DFT results

compound & symmetry & system & functional & result \\
\hline
GeHf$_{2}$ & I4/mcm, #140 & (100) surface, slab thickness = 13.1 Å & r2SCAN meta-GGA & mean distance to the nearest neighbour 2.741 Å; distance between the film's outermost nuclei 11.57 Å; shortest distance between two atoms 2.647 Å \\
In$_{6}$Sn$_{7}$ & R$\bar{3}$m, #166 & (10$\bar{1}$1) surface, slab thickness = 10.9 Å & DFT (PBEsol) & mean distance to the nearest neighbour 3.051 Å; distance between the film's outermost nuclei 9.971 Å; shortest distance between two atoms 2.933 Å \\
Ni$_{2}$SnY$_{2}$ & Immm, #71 & (010) surface, slab thickness = 11.1 Å & r2SCAN meta-GGA & mean distance to the nearest neighbour 2.611 Å; distance between the film's outermost nuclei 10.22 Å; shortest distance between two atoms 2.196 Å \\
CaCu$_{2}$Mg$_{2}$ & - & (010) thin film, slab thickness of about 9 Å, indexed in the ordered cell, Mg atoms nearest the surface replaced with Cd & DFT (PBEsol) & mean distance to the nearest neighbour 2.662 Å; height between the outermost atoms 6.496 Å; distance from a replaced site to the nearest atom of the rest of the film 2.654 Å \\
Ag$_{2}$BaGe$_{2}$ & - & (100) thin film, thickness ~9 Å, Cu replacing the outermost Ag atoms & DFT (PBEsol) & mean distance to the nearest neighbour 2.658 Å; height between the outermost atoms 6.840 Å; distance from a replaced site to the nearest atom of the rest of the film 2.427 Å \\
CuMgP & P6$_{3}$mc, #186 & (10$\bar{1}$0) surface, slab thickness = 10.2 Å & r2SCAN meta-GGA & mean distance to the nearest neighbour 2.388 Å; distance between the film's outermost nuclei 8.886 Å; shortest distance between two atoms 2.195 Å \\
Bi$_{2}$CaO$_{6}$ & P$\bar{3}$1m, #162 & (11$\bar{2}$0) surface, slab thickness = 8.3 Å & HSE06 hybrid DFT & mean distance to the nearest neighbour 2.071 Å; distance between the film's outermost nuclei 7.405 Å; shortest distance between two atoms 1.947 Å \\
AuSbSnTe$_{3}$ & P2$_{1}$/m, #11 & (010) surface, slab thickness = 8.6 Å & DFT (PBEsol) & mean distance to the nearest neighbour 2.790 Å; distance between the film's outermost nuclei 7.033 Å; shortest distance between two atoms 2.705 Å \\
Si$_{3}$VW$_{4}$ & I4/mcm, #140 & (101) surface, slab thickness = 4.3 Å & r2SCAN meta-GGA & mean distance to the nearest neighbour 2.478 Å; distance between the film's outermost nuclei 2.921 Å; shortest distance between two atoms 2.397 Å \\
Ba$_{2}$CuN$_{2}$ & I4/mmm, #139 & (100) surface, slab thickness = 8.0 Å & r2SCAN meta-GGA & mean distance to the nearest neighbour 2.099 Å; distance between the film's outermost nuclei 6.318 Å; shortest distance between two atoms 1.763 Å \\
Sc3Ru2Al & P4/mmm & (101) surface, 6.1 Å film & r2SCAN meta-GGA & mean distance to the nearest neighbour 2.595 Å; distance between the film's outermost nuclei 4.947 Å; shortest distance between two atoms 2.549 Å \\
Ca5ZnO6 & C2/m & (010) surface, 14.9 Å film & HSE06 hybrid DFT & mean distance to the nearest neighbour 2.247 Å; distance between the film's outermost nuclei 13.17 Å; shortest distance between two atoms 2.005 Å \\
Ca$_{2}$Mg$_{3}$Y & P4/mmm, #123 & (110) surface, slab thickness = 8.1 Å & r2SCAN meta-GGA & mean distance to the nearest neighbour 3.290 Å; distance between the film's outermost nuclei 5.701 Å; shortest distance between two atoms 3.181 Å \\
VNi2Zn & P4/mmm & (110) surface, 9.0 Å film & r2SCAN meta-GGA & mean distance to the nearest neighbour 2.466 Å; distance between the film's outermost nuclei 7.593 Å; shortest distance between two atoms 2.426 Å \\
Bi$_{2}$InY & P4/mmm, #123 & (110) surface, slab thickness = 11.8 Å & r2SCAN meta-GGA & mean distance to the nearest neighbour 3.187 Å; distance between the film's outermost nuclei 9.136 Å; shortest distance between two atoms 3.055 Å \\
K$_{2}$Se$_{3}$Te & P2$_{1}$/c, #14 & (001) surface, slab thickness = 18.8 Å & HSE06 hybrid DFT & mean distance to the nearest neighbour 2.765 Å; distance between the film's outermost nuclei 17.95 Å; shortest distance between two atoms 2.459 Å \\